Simulation summary

PET-MAD-S 1.6 (machine-learned potential) gives 2H-SiC (space group P63mc) (started as wurtzite) an energy relative to the R3m structure of 9.05 meV/atom. r2SCAN+D3(BJ) predicts that tetragonal magnesium cadmium telluride (MgCdTe2) (space group P-4m2, tetragonal) has an energy relative to the R3m structure of 0.34 meV/atom. PBE predicts that tetragonal Cd2SeTe (space group P-4m2, tetragonal) (remark: doubtful: it includes the strain energy of another functional's geometry) has an energy relative to the R3m structure of -3.45 meV/atom. PET-MAD-S 1.6+D3(BJ) (machine-learned potential) predicts that orthorhombic zinc germanium nitride (space group Pna21, orthorhombic) has an energy relative to the R3m structure of -189.9 meV/atom. PBEsol predicts that orthorhombic strontium titanate (space group Amm2, orthorhombic) has an energy relative to the R3m structure of 0.02 meV/atom. LAK gives cubic magnesium zinc oxide (Mg3ZnO4) (space group Pm-3m, cubic) (remark: doubtful: it includes the strain energy of another functional's geometry) an energy relative to the R3m structure of -70.71 meV/atom. r2SCAN gives tetragonal barium titanate (space group P4mm, tetragonal) (remark: doubtful: it includes the strain energy of another functional's geometry) an energy relative to the R3m structure of 0.80 meV/atom. PET-MAD-S 1.6 (machine-learned potential) predicts that wurtzite zinc sulfide (space group P63mc, hexagonal) (initial structure: wurtzite) has an energy relative to the R3m structure of 2.29 meV/atom.